PBE+D3(BJ) run on Al3GaO6 in R3, neutral O vacancy (site 1 of 2), 40-atom cell, from the pure elements (remark: doubtful: it includes the strain energy of another functional's geometry) finished: formation energy = 6.5 eV
rSCAN run on cubic Cs2NbSbO6 in Fm-3m (remark: doubtful: it includes the strain energy of another functional's geometry) finished: formation energy = -2.0 eV/atom
PBE+D3(BJ) run on monoclinic In6Se5S in Cm finished: volume = 29 Å³/atom
PET-MAD-S 1.6 (machine-learned potential) run on rhombohedral ordered Mg0.2Zn0.8S0.8Se0.2 in R3m finished: formation energy = -1.1 eV/atom
DFT-PBE run on Ti3Sn2Sb2 in C2/m, (110) surface, 8.0 Å film finished: density of states within about 0.2 eV of the Fermi level = 0.933 states/eV per atom
DFT-PBE run on titanium disulfide, As dopant on a S site (AsS) in a sheet, 1 in every 24 substituted finished: substitution energy = 2.0 eV
MACE-MPA-0 (machine-learned potential) run on Sr4HfTiZr2O12 in P4/m finished: highest zone-centre vibration of the computed cell = 809.3 cm⁻¹
DFT-PBE run on (11-20) trigonal PbCdSSe surface in P3m1, 4.1 Å thick finished: ionization potential = 5.3 eV
LDA (VWN) run on cubic ordered Mg0.25Zn0.75O in Pm-3m, P dopant on an O site (PO) (next to 2 Mg and 4 Zn), 1 in every 16 substituted (remark: doubtful) finished: net spin moment of the cell = 0.003 μB, largest spin moment on one atom = 0.001 μB
DFT-PBE run on monoclinic ordered In0.8Al0.2P0.8Sb0.2 in Cm finished: lowest optical phonon at the zone centre (negative if imaginary) = 40.32 cm⁻¹
vdW-DF-cx run on (100) orthorhombic CoAuSi2 surface in Pmn21, 7.0 Å thick finished: density of states within about 0.2 eV of the Fermi level = 0.566 states/eV per atom
PBE0@PBE run on (100) orthorhombic ordered In0.5Ga0.5S0.5Te0.5 surface in Pmn21, 6.1 Å thick finished: electron affinity = 4.4 eV
DFT-PBE run on (100) beta-Bi2Pd surface, 6.7 Å thick finished: computed band gap = 0.0 eV [expt.: bulk Bi2Pd (β, I4/mmm): band gap = 0 eV (a metal, no gap)]
AM05 run on (010) C54 titanium disilicide surface, 8.3 Å thick (remark: doubtful: it includes the strain energy of another functional's geometry) finished: surface energy = 2.2 J/m2
DFT-PBE run on monoclinic ordered Ga0.6Al0.4P0.2Sb0.6As0.2 in Cm (remark: doubtful: the gap is so narrow that the bands may be inverted) finished: electron effective mass = 0.04 m_e
DFT-PBE run on Cu2InAl3 in Fmm2, (110) surface, 8.6 Å film finished: computed band gap = 0.0 eV